| Formula | Space group | Functional | Lowest zone-center optical phonon frequency (negative if imaginary) [cm^-1] |
|---|---|---|---|
| Hg₃S₂Se | P3m1 | MACE-MPA-0+D3(BJ) (machine-learned potential) | 17.05 |